Computed values

r²SCAN gives the 11 non-hydroxyl O atoms (those within 4 Å of the defect) at interstitial H (charge -1; as a hydroxyl; nearest metals Zn at 2.4 Å, Zn at 2.7 Å, In at 2.7 Å, In at 2.9 Å and In at 2.9 Å) in amorphous In-Ga-Zn oxide (In:Ga:Zn = 3:1:1) (remark: not checked against measurements; a learned potential made the glass; metals trap two of the electrons, and in HSE06 such forms are almost never as stable as charge +1; includes a lasting rearrangement of the glass; without the cell's charged background, about 0.2 eV higher per unit of positive charge) an average initial-state O 1s core-level binding energy shift relative to the same atoms in the defect-free structure of -0.03 eV.
r²SCAN gives the 11 non-hydroxyl O atoms (those within 4 Å of the defect) at interstitial H (charge +1; as a hydroxyl; nearest metals Ga at 2.4 Å, Zn at 2.5 Å, Zn at 2.6 Å, Zn at 2.8 Å and Ga at 2.9 Å) in a-Ga-Zn-O (cation ratio Ga:Zn = 1:2) (remark: not checked against measurements; a learned potential made the glass; includes a lasting rearrangement of the glass; without the cell's charged background, about 0.2 eV higher per unit of positive charge) an average initial-state O 1s core-level binding energy shift relative to the same atoms in the defect-free structure of 0.07 eV.